DFT results

Calculations on the gas-phase reaction e + SnHCl → SnH + Cl⁺ + 2e with r2SCAN-D4//ωB97X-D3(BJ) (remark: not checked against measurements) yield a thermodynamic threshold energy at 0 K of 16.91 eV. With CCSD(T)//ωB97X-D3(BJ), we obtain for the gas-phase ion-pair formation e⁻ + SiH(OSiH3) → SiH⁺ + SiH3O⁻ + e⁻ (remark: not checked against measurements) a thermodynamic threshold energy at 0 K of 9.99 eV. With PBE0-D3(BJ)//ωB97X-D3(BJ), we obtain for the gas-phase dissociative electron attachment e⁻ + SiI(OMe)3 → SiI(OMe)2⁻ + OCH3 (remark: not checked against measurements) a thermodynamic threshold energy at 0 K of 2.56 eV. Calculations on the gas-phase reaction e + GeFBr<sub>3</sub> → GeBr<sub>3</sub> + F⁺ + 2e with B2GP-PLYP-D3(BJ)//ωB97X-D3(BJ) (remark: not checked against measurements) yield a thermodynamic threshold energy at 0 K of 22.29 eV. With B2GP-PLYP-D3(BJ)//ωB97X-D3(BJ), we obtain for Cl-atom loss on electron ionization of gaseous SeO<sub>2</sub>Cl (products: SeO<sub>2</sub>⁺ + Cl + 2 e⁻) (remark: not checked against measurements) a thermodynamic threshold energy at 0 K of 12.25 eV. Calculations on the gas-phase dissociative electron attachment e⁻ + SiMe(NH2)2 → Si(NH2)2 + CH3⁻ with CCSD(T)//ωB97X-D3(BJ) (remark: not checked against measurements) yield a thermodynamic threshold energy at 0 K of 1.54 eV. With r2SCAN-D4//ωB97X-D3(BJ), we obtain for the gas-phase ion-pair dissociation e⁻ + SiCl<sub>3</sub>I → SiCl<sub>2</sub>I⁺ + Cl⁻ + e⁻ (remark: not checked against measurements) a thermodynamic threshold energy at 0 K of 8.54 eV. Calculations on the gas-phase dissociative ionization e⁻ + Ti(NEtMe)4 → Ti(NEtMe)3⁺ (rearranged) + NEtMe + 2 e⁻ with ωB97M-V//ωB97X-D3(BJ) (remark: not checked against measurements) yield a thermodynamic threshold energy at 0 K of 8.66 eV.